DFT results

Q: What does hybrid DFT (HSE06) give for F1 Lu1 O3 Se1 (P-1)?
A: The calculated band gap is 5.65 eV.

Q: What does r2SCAN with independent particles and HSE06's gap, at 589 nm give for wolframite-type ScTaO4?
A: The birefringence at 589 nm, if that lies below the direct gap is 0.087 and the refractive index at 589 nm, if that lies below the direct gap is 2.13.

Q: What does perturbation theory (r2SCAN) give for 15R-ZnS (R3m)?
A: The electronic permittivity, as AMSET was given it is 5.4.

Task: estimate the DFT (r2SCAN) result for Ga2TcCl6 (Fm-3m).
Answer: reflectance at 58.4 nm by TDDFT 8.6 %, reflectance at 30.4 nm by TDDFT 0.19 %, depth of absorption at 58.4 nm by TDDFT 11.7 nm and depth of absorption at 30.4 nm by TDDFT 62.7 nm

Q: What does the bands' velocities (r2SCAN, with PBEsol's spin-orbit correction) give for Ba1 O9 Ta7 (P4/mmm)?
A: The plasma energy in r2SCAN, with any correction for spin-orbit coupling is 2.79 eV.

Q: What does DFT (r2SCAN) give for Fe1 Ge1 Mn4 (Cmmm)?
A: The ratio of the second-greatest to the greatest of the three principal plasma energies is 0.94, the share of sunlight that a flat surface absorbs is 42 %, the transmittance of daylight through a film 10 nm thick is 19 %, the plasmonic quality −ε1/ε2 at 633 nm is 0.02, the reflectance at 633 nm is 60 % and the contrast of the reflectance between polarisations at 633 nm is 4 points.

Task: estimate the r2SCAN+U result for NaCrO(AsO4) (C2/c).
Answer: density 4.20 g/cm³, energy above competing phases 13 meV/atom and states at Fermi level 0.04 per eV per atom

Q: What does r2SCANh, of the electrons alone, at long wavelengths give for Al2 Ca1 O4 (P21/c)?
A: The birefringence is 0.025 and the refractive index is 1.655.
When it is measured, the size of the birefringence is 0.02 (single crystal, at 589 nm) and the refractive index is 1.643 (at 589 nm).